Relaxed structures from a DFT study of a C dangling bond (backed by three Si) near the interface of SiO2 on the polar faces of 4H-SiC (model 3)

They can include metastable forms and reference structures, such as a clean host or a free molecule. Learned potentials proposed many of the starting structures, and made any amorphous part.

A reaction's end (C91H9O62Si119, charge +1), relaxed in HSE06:
281
Lattice="11.0972 0 0 -0.4268 11.089 0 -0.2774 0.1456 26.3739" pbc="T T T"
C 4.104 4.484 0.595
C 3.254 7.476 0.588
C 8.018 0.777 0.676
C 5.009 1.515 0.699
C 1.939 2.172 0.75
C 7.108 3.75 0.678
C 1.14 5.205 0.743
C 5.494 9.636 0.685
C 0.024 0.045 0.757
C 10.109 2.987 0.756
C 6.284 6.698 0.757
C 0.316 8.172 0.787
C 8.5 8.984 0.814
C 2.395 10.405 0.834
C 9.264 5.949 1.101
Si 3.697 2.742 1.239
Si 9.752 1.238 1.296
Si 6.713 2.006 1.311
Si 0.711 3.482 1.35
Si 8.803 4.16 1.329
Si 5.822 4.969 1.306
Si 2.86 5.732 1.265
Si 4.983 7.939 1.306
Si 4.171 10.875 1.286
Si -0.061 6.463 1.375
Si 7.956 7.246 1.355
Si 2.021 8.655 1.379
Si 10.216 9.444 1.419
Si 7.151 10.181 1.378
Si 1.611 0.536 1.629
C 9.715 1.264 3.209
C 6.711 2.015 3.197
C 3.707 2.755 3.163
C 0.733 3.491 3.233
C 8.842 4.247 3.233
C 5.842 4.974 3.191
C 2.871 5.723 3.174
C 8.004 7.208 3.248
C 4.991 7.935 3.198
C 7.151 10.158 3.244
C 4.153 10.883 3.198
C -0.118 6.452 3.266
C 2.026 8.662 3.26
C 10.164 9.42 3.288
C 1.601 0.537 3.415
Si 8.419 2.483 3.842
Si 5.419 3.249 3.824
Si 2.448 3.994 3.834
Si 4.568 6.21 3.837
Si 6.283 0.292 3.855
Si 3.331 1.043 3.891
Si 0.299 1.784 3.917
Si 10.561 4.724 3.875
Si 7.547 5.47 3.851
Si 1.616 6.944 3.877
Si 9.714 7.701 3.894
Si 6.692 8.441 3.857
Si 3.728 9.167 3.868
Si 8.864 10.644 3.886
Si 0.756 9.882 3.954
C 6.289 0.29 5.74
C 8.426 2.511 5.731
C 5.43 3.252 5.716
C 2.451 3.996 5.73
C 7.564 5.472 5.734
C 4.574 6.212 5.726
C 6.71 8.422 5.741
C 3.319 1.041 5.771
C 0.31 1.784 5.787
C 10.562 4.736 5.756
C 1.598 6.947 5.761
C 9.708 7.691 5.772
C 3.728 9.169 5.755
C 0.75 9.897 5.82
C 8.858 10.642 5.767
Si 1.602 0.55 6.412
Si 9.705 1.28 6.389
Si 6.708 2.019 6.353
Si 3.73 2.769 6.374
Si 0.75 3.509 6.393
Si 8.852 4.24 6.363
Si 5.85 4.979 6.355
Si 2.877 5.715 6.38
Si -0.105 6.462 6.397
Si 7.995 7.197 6.376
Si 4.999 7.931 6.377
Si 2.03 8.668 6.417
Si 10.134 9.413 6.422
Si 7.145 10.147 6.377
Si 4.16 10.891 6.389
C 6.712 2.017 8.227
C 3.724 2.771 8.248
C 8.863 4.247 8.235
C 5.853 4.984 8.232
C 8.005 7.201 8.249
C 1.597 0.552 8.297
C 9.707 1.279 8.255
C 0.753 3.512 8.272
C 2.873 5.723 8.263
C -0.098 6.474 8.277
C 5.001 7.931 8.257
C 2.027 8.672 8.297
C 10.136 9.417 8.303
C 7.147 10.137 8.256
C 4.154 10.889 8.263
Si 7.147 3.752 8.835
Si 10.981 0.057 8.935
Si 7.999 0.78 8.863
Si 4.994 1.535 8.873
Si 2.033 2.281 8.923
Si 10.138 3.002 8.877
Si 4.143 4.487 8.891
Si 1.173 5.238 8.917
Si 9.291 5.978 8.884
Si 6.299 6.711 8.87
Si 3.298 7.436 8.927
Si 8.434 8.914 8.925
Si 5.435 9.655 8.888
Si 2.449 10.401 8.922
Si 0.322 8.195 8.951
C 7.994 0.769 10.727
C 4.985 1.536 10.75
C 10.14 2.993 10.748
C 7.154 3.756 10.692
C 6.31 6.716 10.741
C 10.974 0.067 10.837
C 2.037 2.291 10.824
C 4.136 4.491 10.777
C 1.169 5.244 10.809
C 9.311 5.985 10.761
C 3.29 7.434 10.83
C 8.447 8.905 10.83
C 5.434 9.65 10.766
C 2.447 10.408 10.81
C 0.329 8.212 10.862
Si 6.713 2.023 11.276
Si 8.873 4.248 11.306
Si 5.865 4.987 11.302
Si 1.598 0.562 11.438
Si 9.657 1.295 11.425
Si 0.731 3.519 11.411
Si 8.015 7.159 11.436
Si 5.015 7.919 11.391
Si 7.146 10.139 11.385
Si 4.164 10.894 11.392
Si 3.753 2.781 11.47
Si 2.865 5.704 11.48
Si -0.093 6.481 11.464
Si 2.043 8.7 11.496
Si 10.142 9.44 11.515
C 6.709 2.004 13.081
C 8.902 4.262 13.124
C 5.849 4.994 13.113
C 1.599 0.599 13.316
C 9.602 1.309 13.344
C 0.701 3.528 13.285
C 5.022 7.887 13.26
C 7.135 10.116 13.253
C 4.186 10.893 13.271
C 3.789 2.791 13.443
C 2.86 5.683 13.434
C -0.066 6.498 13.376
C 8.021 7.112 13.357
C 2.077 8.731 13.427
C 10.15 9.468 13.467
Si 6.322 0.342 13.768
Si 0.23 1.806 13.835
Si 8.275 2.663 13.847
Si 6.736 8.359 13.837
Si 3.354 1.033 13.914
Si 5.644 3.309 13.878
Si 10.508 4.772 13.883
Si 7.53 5.27 13.87
Si 4.63 6.146 13.864
Si 2.38 3.921 14.038
Si 1.646 7.005 14.035
Si 9.709 7.692 14.007
Si 3.853 9.171 13.96
Si 8.773 10.668 13.988
Si 0.802 10.004 14.064
C 7.157 3.736 15.089
O 6.464 0.574 15.379
O 0.075 1.881 15.443
O 3.411 0.857 15.534
O 10.207 4.858 15.51
O 4.865 5.945 15.472
H 9.692 7.665 15.488
O 6.706 8.263 15.459
O 4.234 9.158 15.585
O 8.463 10.678 15.618
O 2.033 3.644 15.665
O 1.767 7.201 15.671
O 1.006 10.26 15.705
H 7.161 3.731 16.173
Si 7.123 11.112 16.442
Si 0.993 2.662 16.512
Si 5.555 8.761 16.482
Si 2.385 0.185 16.588
Si 10.509 4.91 17.097
Si 4.724 6.065 17.07
Si 1.872 6.761 17.226
O 1.685 1.462 17.325
O 6.307 9.965 17.264
O 7.948 1.202 17.451
O -0.022 3.446 17.497
O 0.603 5.872 17.507
O 3.19 5.884 17.479
O 5.213 7.554 17.496
O 5.541 4.905 17.816
O 2.714 10.551 17.804
O 9.324 5.549 18.005
O 1.84 7.86 18.412
Si 7.652 1.684 18.941
O 7.09 3.196 18.974
Si 5.782 4.118 19.201
Si 9.619 6.324 19.424
O 10.525 7.684 19.421
Si 2.613 10.548 19.417
O 4.53 3.179 19.61
O 6.58 0.704 19.673
Si 0.934 8.231 19.712
O 9.041 1.624 19.773
O 3.882 9.647 19.895
O 1.204 9.834 19.855
O 3.1 0.957 20.049
O 8.18 6.751 20.001
O 10.369 5.213 20.344
O 6.061 5.2 20.37
O 5.867 7.846 20.565
Si 3.899 2.191 20.735
Si 6.807 6.56 20.815
Si 4.8 8.966 21.037
O 1.376 7.609 21.158
Si 6.325 0.621 21.278
Si 9.097 1.694 21.377
O 5.065 1.546 21.656
O 2.997 3.082 21.73
O 5.639 10.178 21.729
O 9.514 3.171 21.836
Si 10.393 4.519 21.791
O 10.122 0.616 22.003
O 7.638 1.272 21.969
O 2.906 5.75 22.086
O 3.798 8.229 22.061
O 0.783 4.227 22.301
Si 2.498 7.308 22.282
O 7.187 6.394 22.394
Si 2.367 4.301 22.561
O 9.693 5.542 22.82
O 8.77 9.581 23.287
Si 9.494 11.026 23.441
Si 8.307 5.98 23.473
O 2.028 7.589 23.853
O -0.139 11.018 24.128
O 2.722 4.208 24.166
O 8.675 7.233 24.426
Si 8.07 8.707 24.45
O 9.011 0.789 24.463
H 10.612 4.092 24.539
O 7.81 4.887 24.537
O 6.462 8.606 24.549
H 0.064 3.598 24.616
O 5.292 4.146 24.611
O 7.135 2.413 24.68
O 3.96 9.105 24.706
O 5.946 11.091 24.682
O 4.089 6.409 24.782
Si 3.165 7.726 25.044
Si 3.916 4.822 25.09
Si 7.584 0.971 25.19
Si 6.762 3.866 25.19
Si 5.386 9.661 25.2
Si 0.809 0.382 25.57
O 1.356 1.951 25.727
O 8.526 9.432 25.817
O 1.729 10.542 25.805
H 4.74 1.641 25.975
H 9.843 3.137 26.038
H 0.818 5.348 26.02
H 6.022 6.859 26.037
H 0.046 8.328 26.065
